First-principles data

strontium tellurite (space group Cc, No. 9), spin polarization neglected
functional: DFT (r2SCAN)
formation energy per atom: -2.03 eV per atom

Ta3AsSe3 (space group P6_3/m, No. 176)
functional: DFT (PBEsol)
formation energy per atom: -0.76 eV per atom